When Hf8Zr7SbO32 (space group No. 35) is calculated with HSE06, the calculated band-gap energy is 3.41 eV.

We ran r²SCAN on Sc5Ge2S3 (space group No. 139) and found that its enthalpy of formation is -1.65 eV atom⁻¹.